Simulation summary

Ti3Ge (Pm-3n) / r²SCAN / bulk modulus: 132 GPa
KZn₄P₃ (R-3m, rhombohedral) / GGA-PBEsol / bulk modulus: 55 GPa